First-principles data

- zinc blende aluminium arsenide, chromium substituting for aluminum, M_tot = 3 μ_B at q = 0, M_tot = 4 μ_B at q = -1: HSE06 (remark: such energies were too low in their lab check) photon energy of vertical emission on electron capture at charge 0, if radiative 0.91 eV, vertical photoionisation energy for electron release from charge state -1 1.29 eV, vertical emission energy for radiative hole capture at charge state -1 0.79 eV, vertical optical ionization energy, hole to the valence band, initial charge state 0 1.17 eV
- fcc Cu Σ5(210)[001] STGB (S on a host site at the boundary), one S atom per 0.14 nm² of GB area, tension normal to the GB at 0 K, lateral lattice parameters fixed, 30-site bicrystal, minimum width 3.6 Å, GB spacing 12 Å, strain relative to the length of the clean bicrystal: r²SCAN (remark: less sure, as a step didn't converge; a rearranged structure's, as it gave way in part first, so it may depend much on the loading steps) distance between the Cu-S neighbours that the load stretches most (at the highest stress) 5.60 Å, largest empty-sphere radius at the maximum stress, measured to nuclear centres 2.6 Å, largest lateral relative displacement of neighbouring atom pairs at maximum stress 2.8 Å